DFT results

compound; symmetry; case; theory; mean distance to the nearest neighbour [Å]; shortest distance from Ru to its first shell of neighbours [Å]; longest distance from Ru to its first shell of neighbours [Å]
Ru2GeSi; #4; uniaxial [010] strain of +1.6%, laterally clamped; DFT-PBE; 2.436; 2.422; 2.999